Computed values

compound	symmetry	system	functional	ionization energy [eV]
AuRb3Sn4	Pmmn, no. 59	(100) facet, 10.6 Å thick	HSE06	3.16
I2S2Zr	-	point defect Se_{I} in a sheet, site fraction 1/12	HSE06	6.68